tetragonal CdHo4 (I4/mmm); vdW-DF-cx (remark: 4f levels left out); computed band gap: 0.00 eV
orthorhombic Ca2CdSb2 (Pnma); derived from AMSET without the carriers' screening of phonons (r2SCAN's bands fitted to HSE06's, with spin-orbit coupling), and from the phonons' Boltzmann equation (r2SCAN+rVV10); maximum p-type thermoelectric figure of merit at 900 K (κL scaled from 300 K): 0.846
rhombohedral N2SrTh (R-3m); r2SCANh; enthalpy of formation: -1.54 eV atom⁻¹
rhombohedral BiErO3 (R3c); r2SCAN meta-GGA; κL along the highest-κ direction at 300 K (r2SCAN, BTE): 3.49 W/mK
rhombohedral Cr3InS8Zn2 (R-3m); r2SCAN, with HSE06's ε∞; static k value: 10.9
cubic B6O12SeZn4 (I-43m); Boltzmann equation in the hybrid HSE06; phonon ⟨Γ/ω⟩ at 300 K (HSE06, BTE): 0.88 %
tetragonal N2OZr6 (P42/mnm); r2SCAN meta-GGA; enthalpy of formation: -1.57 eV atom⁻¹
monoclinic OSb2Se2 (C2/m); r2SCAN+rVV10; compression modulus: 30 GPa
(310) tetragonal B3FeMo4 surface (I4/mcm); r2SCAN meta-GGA; surface formation energy: 3.35 J m-2
Y6AlSi2 (Immm); r2SCAN meta-GGA; mean atomic volume: 26.1 Å3/atom
monoclinic CdCuF7Sr (P21/c); r2SCAN+U; mean atomic volume: 12.8 Å3/atom
orthorhombic Co3Ni2Y (Cmmm); Meep, on r2SCAN; extinction ratio of the wire grid at 365 nm: 25.7 dB; wire-grid polarizer transmittance at 365 nm: 68 %
orthorhombic AsCaNaO4 (Pnma); r2SCAN meta-GGA; lattice contribution to the thermal conductivity along a at 300 K (Boltzmann transport, r2SCAN functional): 3.12 W/mK; b-axis κl at T = 300 K obtained by solving the BTE with the r²SCAN functional: 4.17 W/mK; c-axis lattice thermal conductivity at 300 K from the Boltzmann transport equation with r2SCAN: 3.79 W/mK; r2SCAN BTE mean free path Λ50 at 50% thermal conductivity accumulation at 300 K: 23.2 nm; isotropic average of the lattice thermal conductivity tensor at 300 K without isotopic disorder (phonon Boltzmann equation, r2SCAN meta-GGA): 3.71 W/mK; r2SCAN BTE 4ph share of heat-carrying phonon scattering at T = 300 K: 7.4 %
tetragonal Ni4ScZn8 (I4/mmm); r2SCAN meta-GGA; shear modulus: 57 GPa; elastic modulus: 150 GPa
rhombohedral GeO3Sn (R-3); strained cells' levels (r2SCAN, without spin-orbit coupling); CBM deformation potential E_def: 3.6 eV
orthorhombic MoN2Y (Pnma), temperature: 300, mass of: Mo, mass: 183.8; Boltzmann equation in r2SCAN, with Mo's mass set to 183.8 (remark: without scattering by electrons; metallic, and in good metals electrons carry most of the heat; the lattice part leaves out scattering by electrons, so may be too high); average lattice thermal conductivity at 300 K (BTE, r2SCAN) with the atomic mass of one element changed: 19.66 W/mK; maximum directional κL at 300 K from the r2SCAN phonon Boltzmann transport equation with one element's mass modified: 29.11 W/mK; lattice thermal conductivity along the least conductive direction at 300 K (BTE, r2SCAN, one element's atomic mass modified): 13.87 W/mK; κL,max/κL,min at 300 K (r²SCAN, BTE, mass of one element modified): 2.10; κ_lat (avg., isotopically pure, 300 K, r2SCAN-BTE, mass of one element modified): 22.28 W/mK; κL along a at 300 K (BTE, r2SCAN, one element's mass modified): 15.99 W/mK
cubic Re3Ta5 (Im-3m); r2SCAN meta-GGA; computed band gap: 0.00 eV
tetragonal Bi2SrZn (I4/mmm); r2SCAN meta-GGA; mean atomic volume: 30.0 Å3/atom
orthorhombic indium(II) bromide (InBr2) (Pnna); r2SCANh; ion-clamped dielectric constant: 3.68; lowest zone-center optical phonon frequency: 15 cm^-1; max. Gamma-point phonon frequency (incl. LO/TO splitting): 249 cm^-1
YFe5Ga7 (Imm2); r2SCAN meta-GGA; shear modulus: 67 GPa; elastic modulus: 168 GPa
La10Sn4O3 (I4/mmm); DFT (PBEsol); enthalpy of formation: -1.49 eV atom⁻¹
SrGd2O4 (Pnma), temperature: 300, mass of: Sr, mass: 137.3; Boltzmann equation in the hybrid HSE06, with Sr's mass set to 137.3 (remark: without scattering by spins); b-axis lattice thermal conductivity κ_lat at 300 K with mass substitution on one element (HSE06, phonon BTE): 3.85 W/mK; lattice thermal conductivity along the c axis at 300 K (BTE, HSE06) with the atomic mass of one element altered: 1.60 W/mK
HfTa3C4 (Cmmm), wavelength: 633, thickness: 10; PBEsol, for the best-conducting or the mean polarisation (remark: above a zero of ε1 at 2.31 eV that is too damped to count); Epl of the lowest plasmon mode (best-conducting or average polarization): 22.49 eV
orthorhombic Nb2PS10 (P21212); DD-r2SCANH with spin-orbit coupling; excess of the smallest direct bandgap over the fundamental bandgap at the DD-r2SCANH level: 0.06 eV
trigonal ordered ZnTe0.8Se0.2 (P3m1); DD-r2SCANH with spin-orbit coupling; excess of the smallest direct bandgap over the fundamental bandgap at the DD-r2SCANH level: 0.00 eV
Zr3SiC (Cmcm); phonons alone in r2SCAN, at 300 K; conduction-electron mean free path at 300 K calculated with r2SCAN plus any correction for spin-orbit interaction: 4.9 nm; phonon-limited electrical resistivity at 300 K: 31.81 μΩ·cm
HgTeO4 (C2/c); HSE06 hybrid DFT; computed minimum direct band gap: 3.53 eV; computed band gap with SOC: 3.49 eV; ρ: 6.19 g/cm3; energy relative to competing phases: 9 meV/atom
monoclinic LaSc3Te6 (P21/m); r2SCAN meta-GGA; lattice contribution to the thermal conductivity along a at 300 K (Boltzmann transport, r2SCAN functional): 0.96 W/mK; b-axis κl at T = 300 K obtained by solving the BTE with the r²SCAN functional: 2.27 W/mK; c-axis lattice thermal conductivity at 300 K from the Boltzmann transport equation with r2SCAN: 1.39 W/mK; r2SCAN BTE mean free path Λ50 at 50% thermal conductivity accumulation at 300 K: 16.2 nm; isotropic average of the lattice thermal conductivity tensor at 300 K without isotopic disorder (phonon Boltzmann equation, r2SCAN meta-GGA): 1.56 W/mK; r2SCAN BTE 4ph share of heat-carrying phonon scattering at T = 300 K: 6.3 %
Sc2(CN2)3 (R-3c); r2SCAN+rVV10; mean atomic volume: 13.3 Å3/atom
tetragonal lanthanum orthovanadate; r2SCAN meta-GGA; κL along the highest-κ direction at 300 K (r2SCAN, BTE): 9.96 W/mK
(001) tetragonal HfNi2Si3 surface (I4/mmm), spin-paired calculation; r2SCAN meta-GGA; surface formation energy: 1.16 J m-2
D022 niobium trialuminide; r2SCAN+rVV10; computed band gap: 0.00 eV; vs expt.: NbAl3 (tI8 (Al3Ti type), I4/mmm): band gap 0 eV (a metal, no gap)